Simulation summary

trigonal Al4SeS3 (P3m1), neutral S-site vacancy (site 2 of 3), 32-atom supercell, referenced to the pure elements
functional: r2SCAN+D3(BJ)
remark: doubtful: it includes the strain energy of another functional's geometry
defect formation energy: 4.2 eV

hexagonal Pt5La (P6/mmm), neutral Pt self-interstitial, in the lanthanum-rich limit, using a cell of 36 atoms
functional: PET-OMAD-S (machine-learned potential)
defect formation energy: 1.2 eV

trigonal ZrHf2S6 (P-3m1), neutral Hf-site vacancy, 36-atom supercell, referenced to the pure elements
functional: LDA
remark: doubtful: it includes the strain energy of another functional's geometry
defect formation energy: 9.2 eV

α-LiSiNO, neutral antisite Li on the Si sublattice, 32-atom supercell, referenced to the pure elements
functional: PBE
defect formation energy: 8.5 eV

AgAlTe2 (R-3m), neutral Ag-on-Al antisite, 52-atom cell, from the pure elements
functional: LDA
remark: doubtful: it includes the strain energy of another functional's geometry
defect formation energy: 0.8 eV

orthorhombic AlGa2N3 (Imm2), neutral N-site vacancy (next to 2 Al and 2 Ga), 30-atom supercell, referenced to the pure elements
functional: PBEsol
defect formation energy: 4.7 eV

CaBe2Ge2 (P4/nmm), neutral Ge vacancy (4-fold site), 30-atom cell, from the pure elements
functional: revTPSS
remark: doubtful: it includes the strain energy of another functional's geometry
defect formation energy: 1.2 eV

rhombohedral Sb2Te3 (R-3m), neutral antisite Te on the Sb sublattice, in the antimony-rich limit, using a cell of 35 atoms
functional: PBE+D3(BJ)
remark: doubtful
defect formation energy: 1.0 eV

cubic TiZrBa2O6 (Fm-3m), neutral antisite Ti on the Zr sublattice, 40-atom supercell, referenced to the pure elements
functional: r2SCAN
defect formation energy: 0.9 eV

monoclinic Mo5W3N8 (Pm), neutral O interstitial defect, 32-atom supercell, referenced to the pure elements
functional: r2SCAN+rVV10
remark: doubtful: it includes the strain energy of another functional's geometry
defect formation energy: 2.6 eV

monoclinic ZrHf3Se6Te2 (Pm), neutral Se-site vacancy (site 5 of 6), 24-atom supercell, referenced to the pure elements
functional: MACE-MPA-0+D3(BJ) (machine-learned potential)
defect formation energy: 3.4 eV

hexagonal NbVSe4 (P-6m2), neutral Nb-site vacancy, 24-atom supercell, referenced to the pure elements
functional: PBE+D3(BJ)
defect formation energy: 4.4 eV

OsPt4 (R-3m), neutral Pt vacancy (next to 12 Pt), 35-atom cell, Pt-rich
functional: PBEsol
defect formation energy: 1.1 eV

beta-Co, neutral lattice vacancy, 27-atom supercell, referenced to the pure elements
functional: LDA
defect formation energy: 2.1 eV
measured: Co (fcc, Fm-3m): vacancy formation energy = 1.25 eV (polycrystal, 833 to 1333 K, inferred from quenched-in internal friction, attribution to single vacancies uncertain, quenching)

tetragonal ZrHfSi2O8 (I-4m2), neutral antisite Hf on the Si sublattice (site 1 of 2), 36-atom supercell, referenced to the pure elements
functional: WC
remark: doubtful: it includes the strain energy of another functional's geometry
defect formation energy: 0.8 eV

Pt4S3Se3Te2 (Pm), neutral Se vacancy (site 3 of 3), 24-atom cell, from the pure elements
functional: vdW-DF-cx
remark: doubtful: it includes the strain energy of another functional's geometry
defect formation energy: 1.7 eV

rhombohedral Zn4HgCd3Se8 (R3m), neutral Cd self-interstitial, 32-atom supercell, referenced to the pure elements
functional: PBE+D3
remark: doubtful: it includes the strain energy of another functional's geometry
defect formation energy: 1.4 eV

trigonal TaSSe (P3m1), neutral Ta-site vacancy (site 4 of 4), 36-atom supercell, referenced to the pure elements
functional: PET-OMat-S (machine-learned potential)
remark: doubtful: it includes the strain energy of another functional's geometry
defect formation energy: 3.8 eV

trigonal Be3CS (P3m1), neutral Be-site vacancy (6-fold site), (0001) biaxial strain ε = -1.2% (indexed on the ordered crystal's axes), 35 atoms per cell, elemental reference states
functional: PBE+D3
remark: doubtful: it includes the strain energy of another functional's geometry
defect formation energy: 1.7 eV

perovskite MgKF3, neutral F-site vacancy, 40-atom supercell, referenced to the pure elements
functional: SevenNet-l3i5 (machine-learned potential)
defect formation energy: 5.7 eV

trigonal VZrN2 (P-3m1), neutral Zr-site vacancy, (0001) biaxial strain ε = -4.5% (indexed on the ordered crystal's axes), 36 atoms per cell, elemental reference states
functional: LDA
remark: doubtful: it includes the strain energy of another functional's geometry
defect formation energy: 2.6 eV

TiPtSi (I-4m2), neutral Si vacancy, under -0.8% of biaxial strain in the (001) plane (on the ordered crystal's own axes), 24-atom cell, from the pure elements
functional: PBE
defect formation energy: 3.8 eV

Mg3GaAlO6 (R3m), neutral O vacancy (site 3 of 6), 44-atom cell, from the pure elements
functional: SevenNet-0+D3(BJ) (machine-learned potential)
defect formation energy: 6.1 eV

monoclinic InScN2 (P2/m), neutral antisite Sc on the In sublattice (site 1 of 2), 24-atom supercell, referenced to the pure elements
functional: PBEsol
defect formation energy: -4.5 eV

monoclinic SnGeSe4 (P2/m), neutral antisite Ge on the Sn sublattice, biaxially strained by +1.5% in the (100) plane ({0001} in hexagonal notation), cell of 24 atoms, elemental reference states
functional: LDA
remark: doubtful: it includes the strain energy of another functional's geometry
defect formation energy: 0.7 eV

trigonal W4S3Te5 (P3m1), neutral S-site vacancy (site 2 of 3), 48-atom supercell, referenced to the pure elements
functional: MACE-MPA-0 (machine-learned potential)
remark: doubtful: it includes the strain energy of another functional's geometry
defect formation energy: 3.5 eV

monoclinic Ti3HfN4 (C2/m), neutral antisite Hf on the Ti sublattice (site 1 of 2), 32-atom supercell, referenced to the pure elements
functional: r2SCAN
remark: doubtful: it includes the strain energy of another functional's geometry
defect formation energy: 0.4 eV

MgGeFe4O8 (F-43m), neutral Fe vacancy, 28-atom cell, from the pure elements
functional: PBEsol
remark: doubtful
defect formation energy: 1.3 eV

monoclinic InSc2YN4 (P2/m), neutral antisite Y on the In sublattice, 32-atom supercell, referenced to the pure elements
functional: LDA
remark: doubtful: it includes the strain energy of another functional's geometry
defect formation energy: -4.4 eV

monoclinic ZnCdMg2Te4 (Cm), neutral Te-site vacancy (next to 1 Cd, 2 Mg and 1 Zn), 32-atom supercell, referenced to the pure elements
functional: PET-OMat-S (machine-learned potential)
defect formation energy: 2.9 eV

triclinic GaIn5P4As2 (P1), neutral P-site vacancy (site 2 of 4), 24-atom supercell, referenced to the pure elements
functional: RPBE
remark: doubtful: it includes the strain energy of another functional's geometry
defect formation energy: 1.6 eV

monoclinic GaAlB4N6 (Pm), neutral F interstitial defect, 24-atom supercell, referenced to the pure elements
functional: SevenNet-l3i5+D3(BJ) (machine-learned potential)
defect formation energy: 1.1 eV